Simulation summary

Compound	Symmetry	Case	Method	Remark	Result
HfZrSnS6	Cm	-	DFT-LDA	-	mean electron effective mass 0.57 m_e
1T-HfSe2	-	+2.4% shear deformation between [1-100] and [11-20]	r2SCAN+D3(BJ)	-	lowest optical phonon at the zone centre (negative if imaginary) 103.6 cm⁻¹; mean lattice thermal conductivity at 300 K 8.614 W/(m K); lattice thermal conductivity across the c axis at 300 K 11.82 W/(m K); lattice thermal conductivity along the c axis at 300 K 2.203 W/(m K); mean lattice thermal conductivity at 300 K with a single isotope of each element 8.707 W/(m K)
cubic Fe4RuTa	No. 216	-	MACE-MPA-0 (machine-learned potential)	-	volume 12.9 Å³/atom
tetragonal ordered Sn0.1Ge0.9	No. 119	-	MACE-MPA-0 (machine-learned potential)	-	shear modulus (Hill average) 34.11 GPa; Young's modulus (Hill average) 87.49 GPa; elastic constant C11 119.6 GPa; elastic constant C12 31.53 GPa; elastic constant C13 50.99 GPa; elastic constant C33 96.88 GPa
HfCuSn	F-43m	-	DFT (PBEsol)	without LO-TO splitting	highest zone-center phonon frequency 204 cm-1
rhombohedral Sn6Cu3NiCo2	No. 148	external pressure of 8 GPa	PET-OMAD-S (machine-learned potential)	without LO-TO splitting	highest zone-center phonon frequency 286 cm-1
tetragonal Hf4CB3	No. 123	-	DFT (PBEsol)	-	bulk modulus 193 GPa
tetragonal In3PSb2	No. 119	-	r2SCAN meta-GGA	without LO-TO splitting	highest zone-center phonon frequency 277 cm-1
tetragonal Ge	No. 96	+3.38% shear deformation between [110] and [001]	HSE06 hybrid DFT	-	mean distance to the nearest neighbour 2.480 Å; shortest distance from Ge to its first shell of neighbours 2.473 Å; longest distance from Ge to its first shell of neighbours 2.527 Å
monoclinic VNbMgO2F8	No. 8	+3.6% uniaxial deformation along [100]	MACE-MPA-0+D3(BJ) (machine-learned potential)	-	energy relative to the unstrained cell 3.092 meV/atom; uniaxial stress, positive in tension 1.607 GPa
cubic AuTi3N	No. 221	+3% isotropic strain within the (001) plane	DFT (PBEsol)	-	lowest optical phonon at the zone centre (negative if imaginary) 121.3 cm⁻¹
trigonal ordered PtSe1.2Te0.8	No. 156	-	rVV10	-	volume 23.4 Å³/atom
monoclinic InYGe2O7	No. 5	+2% isotropic strain within the (001) plane	HISS	-	calculated smallest direct gap 5.595 eV
orthorhombic ZnSnBaSb2	No. 36	external pressure of 3 GPa	AM05	-	density of states within about 0.2 eV of the Fermi level 0.140 states/eV per atom
trigonal Al3InSb2P2	No. 156	-	DFT (PBEsol)	without LO-TO splitting	highest zone-center phonon frequency 425 cm-1
cubic HgK2Se	No. 225	-	mBEEF	-	mean electron effective mass 0.44 m_e
rhombohedral Al4InPAs4	No. 160	+1% isotropic strain within the (0001) plane	r2SCAN meta-GGA	-	lowest optical phonon at the zone centre (negative if imaginary) 44.22 cm⁻¹
triclinic MoNbW8	No. 2	-1.5% isotropic strain within the (001) plane	HSE06 hybrid DFT	-	volume 15.7 Å³/atom
RbK3Zn2Se4	Cm	-	r2SCAN meta-GGA	-	lowest optical phonon at the zone centre (negative if imaginary) 63.00 cm⁻¹; mean electronic relative permittivity 3.947; long-wavelength refractive index (mean over directions) 1.987
C2GeSi7	Imm2	-	DFT (PBEsol)	-	volume 16.0 Å³/atom
SOBr2	P21/m	-	PBEsol+D3	doubtful: it relaxed to a cell whose proportions differ from the given one's by over 8%	volume 23.9 Å³/atom
monoclinic TiZrPSe2	No. 10	-	DFT-LDA	doubtful: it includes the strain energy of another functional's geometry	formation energy -1.27 eV/atom
orthorhombic ZnRu3	No. 47	-	HISS	without LO-TO splitting	highest zone-center phonon frequency 299 cm-1
orthorhombic PtK2S2	No. 36	external pressure of 2 GPa	r2SCAN meta-GGA	-	lattice constant a 3.598 Å; lattice constant b 11.36 Å; lattice constant c 11.61 Å; density 4.724 g/cm³; mean distance to the nearest neighbour 2.664 Å; shortest distance from K to its first shell of neighbours 3.058 Å